Simulation summary

transition-state theory on optB88-vdW//r2SCAN+rVV10 run on Cu(111) (clean surface), reaction MoO2Br2 → MoO2Br* + Br*, supercell area 0.88 nm², p_gas = 10 Pa (remark: r2SCAN+rVV10 missed its lab check on sticking probabilities; a structure isn't fully relaxed; an unconfirmed saddle; the product can fall back, so it assumes a further step that takes 1 s; with estimated vibrations) finished: log10 of the net rate per site in s⁻¹ at 150 °C, ignoring competing reactions = 4.0, log10 of the net rate per site in s⁻¹ at 250 °C, ignoring competing reactions = 1.2, log10 of the net rate per site in s⁻¹ at 350 °C, ignoring competing reactions = -1.1, log10 of the net rate per site in s⁻¹ at 450 °C, ignoring competing reactions = -2.7
transition-state theory on optB88-vdW//r2SCAN+rVV10 run on Ru(0001) (clean surface), reaction Hf(NMe2)4 → Hf(NMe2)3* + NMe2* (Hf(NMe2)4 = tetrakis(dimethylamido)hafnium) at a full inhibitor layer of pyridine (bound by pyridine → pyridine*; 2.5 per nm²), supercell area 1.57 nm², p_gas = 10 Pa (remark: not checked against measurements; from a constrained structure, not a true saddle; the final products' energy is unknown; with estimated vibrations) finished: log10 of the net rate per site in s⁻¹ at 150 °C, ignoring competing reactions = -23.8, log10 of the net rate per site in s⁻¹ at 250 °C, ignoring competing reactions = -20.6, log10 of the net rate per site in s⁻¹ at 350 °C, ignoring competing reactions = -18.3
transition-state theory on optB88-vdW//r2SCAN+rVV10 run on W(110) (clean surface), reaction MoCl5 → MoCl4* + Cl* at a full inhibitor layer of pentanenitrile (bound by BuCN → C5H8N* + ½ H2; 2.7 per nm²), supercell area 1.48 nm², p_gas = 10 Pa (remark: not checked against measurements; an unconfirmed saddle; the inhibitors move aside, over an unknown barrier; the product can fall back, so it assumes a further step that takes 1 s; with estimated vibrations) finished: log10 of the net rate per site in s⁻¹ at 250 °C, ignoring competing reactions = -0.5, log10 of the net rate per site in s⁻¹ at 400 °C, ignoring competing reactions = -2.3, log10 of the net rate per site in s⁻¹ at 550 °C, ignoring competing reactions = -4.3
transition-state theory on optB88-vdW//r2SCAN+rVV10 run on a-HfO2 with a surface OH coverage of 6.7 per nm², reaction O-H* + HfCp2Me2 → O-Hf(C5H5)2Me* + CH4 (HfCp2Me2 = bis(cyclopentadienyl)dimethylhafnium) at a full inhibitor layer of bis(dimethylamino)dimethylsilane (bound by SiMe2(NMe2)2 + H* → SiC4H12N* + C2H7N; 1.7 per nm²), less one molecule per cell,, supercell area 1.19 nm², p_gas = 10 Pa (remark: not checked against measurements; one patch of a glass that a learned potential made; with estimated vibrations) finished: log10 of the net rate per site in s⁻¹ at 150 °C, ignoring competing reactions = -1.4, log10 of the net rate per site in s⁻¹ at 250 °C, ignoring competing reactions = -0.7, log10 of the net rate per site in s⁻¹ at 350 °C, ignoring competing reactions = -1.1